Simulation summary

C9H10AgNO2 in P21
functional: r²SCAN+rVV10
electron effective mass m_e* at 4° to [101]: 3.6 m0
effective mass of electrons along the crystallographic b axis: 3.6 m0
electron effective mass m_e* at 21° to [10−1]: 6.2 m0

Ni2MnIrO8 in Cmmm, orthorhombic
functional: r²SCAN+U
EFG V_zz (Ni): 2.93 ×10²¹ V/m²
quadrupole asymmetry parameter for nickel: 0.14
magnitude of C_Q(Ni): 11.5 MHz
highest Ni NQR frequency: 5.76 MHz
EFG V_zz (Mn): -7.06 ×10²¹ V/m²
quadrupole asymmetry parameter for manganese: 0.89

Sc5Mg4Ga in P4/mmm, tetragonal
functional: DFT (r2SCAN)
μ_0M_s: 0.015 T
spin polarization of the density of states at the Fermi level: 0.0 %

CuMnIrO6 in P-1, triclinic
functional: r²SCAN+U
total magnetic moment per atom: 0.00 μ_B/atom

La2VN2 in C2/m, monoclinic
functional: DFT (r2SCAN)
density of states at the Fermi level: 0.56 per eV per atom

Mg2Pd2Si3 in C2/m, monoclinic
functional: DFT (r2SCAN)
plasma frequency ω_p: 5.56 eV
v_F,rms: 8.20 ×10⁵ m/s
resistivity–mean free path product (ρλ): 13.6 ×10⁻¹⁶ Ω m²
minimum plasma frequency: 5.34 eV
largest intraband plasma frequency: 5.75 eV
resistivity–mean free path product along the best axis: 12.8 ×10⁻¹⁶ Ω m²

Na3CrV3S8 in R3m
functional: DFT (r2SCAN)
μ_0M_s: 0.33 T
spin polarization of the density of states at the Fermi level: 100 %

SrAl3Ge3 in R-3, rhombohedral
functional: DFT (r2SCAN)
remark: metallic, and in good metals electrons carry most of the heat
bulk-to-shear modulus ratio: 1.75
longitudinal sound velocity: 4.75 km s⁻¹
v_t: 2.71 km s⁻¹
average sound velocity: 3.01 km s⁻¹
Debye temp.: 309 K
minimum lattice contribution to the thermal conductivity: 0.67 W m⁻¹ K⁻¹

Sc5HfNi6 in Immm, orthorhombic
functional: DFT (r2SCAN)
imaginary part of the dielectric constant due to interband transitions at 3 eV: 12
imaginary part of the dielectric constant due to interband transitions at 5 eV: 12

Ba3ScTa2O9 in P-3m1, trigonal
functional: DFT (r2SCAN)
PDOS(E_F) of barium 5d orbitals per eV per atom of Ba: 0.069
PDOS(E_F) of scandium 3d orbitals per eV per atom of Sc: 0.52
PDOS(E_F) of tantalum 5d orbitals per eV per atom of Ta: 1.05
PDOS(E_F) of oxygen 2p orbitals per eV per atom of O: 0.031

NiUS3 in Pnma, orthorhombic
functional: DFT (r2SCAN)
average Bader charge of Ni: 0.59 e
average Bader charge of U: 2.14 e
average Bader charge of S: -0.91 e

CsUBS4 in P2_1/m, monoclinic
functional: DFT (r2SCAN)
μ_0M_s: 0.14 T